{"compound": "orthorhombic ordered Sn0.5Ge0.5O2", "space_group": "Cmmm", "system": "(010) surface, 6.6-Å-thick slab", "method": "PBE", "IP [eV]": 7.68}
{"compound": "monoclinic tungsten molybdenum sulfide W2MoS6", "space_group": "Cm", "system": "sheet, 2-layer", "method": "LDA", "remark": "doubtful", "IP [eV]": 5.60}
{"compound": "GaAl2P3", "space_group": "P3m1", "system": "(11-20) surface, 3.9 Å film", "method": "PBE", "IP [eV]": 5.92}
{"compound": "hexagonal ordered GaTe0.5Se0.5", "space_group": "P63mc", "system": "sheet, 1-layer", "method": "PBE+D3", "remark": "doubtful", "IP [eV]": 5.10}
{"compound": "Al6Te2SSe3", "system": "Sb substituting for Se (site 2 of 2) in a sheet, 1 in 9", "method": "HSEsol", "IP [eV]": 5.87}
{"compound": "InGaSe2", "space_group": "P3m1", "system": "sheet, 3 layers", "method": "LDA", "remark": "doubtful", "IP [eV]": 5.21}
{"compound": "trigonal LaLi3CSe", "space_group": "P3m1", "system": "(11-20) surface, 10.1-Å-thick slab", "method": "PBEsol", "IP [eV]": 2.96}
{"compound": "tetragonal lithium beryllium phosphide LiBeP", "space_group": "P4/nmm", "system": "(100) surface, 3.6-Å-thick slab", "method": "HSE06@PBE", "IP [eV]": 4.53}
{"compound": "β-bismuth arsenate", "system": "(001) surface, 11.6-Å-thick slab", "method": "BLYP", "IP [eV]": 7.11}
{"compound": "tetragonal Ga3AsSb2", "space_group": "I-4m2", "system": "(100) surface, 4.2-Å-thick slab", "method": "PBE+D3(BJ)", "IP [eV]": 4.76}
{"compound": "ZrO2 (zirconia)", "system": "(100) film, ~7 Å thick", "method": "r2SCAN", "IP [eV]": 6.12}
{"compound": "BiSbSeTe2", "system": "V_Te (q = 0) (site 4 of 4) in a sheet, periodic cell with 20 atoms", "method": "PBEsol+D3(BJ)", "remark": "doubtful", "IP [eV]": 4.81}
{"compound": "orthorhombic indium gallium phosphide InGa2P3", "space_group": "Cmc21", "system": "(110) surface, 7.7-Å-thick slab", "method": "HSE06@PBE", "IP [eV]": 5.95}
{"compound": "trigonal ordered SnS0.5Se1.5", "space_group": "P-3m1", "system": "sheet, 1-layer", "method": "PBE+D3(BJ)", "IP [eV]": 6.07}
{"compound": "CuPt-ordered InP0.5As0.5", "system": "(11-20) surface, 8.4-Å-thick slab", "method": "PBEsol", "IP [eV]": 5.07}
{"compound": "trigonal HfSSe", "space_group": "P3m1", "system": "sheet, 1-layer", "method": "PBE+D3(BJ)", "IP [eV]": 5.73}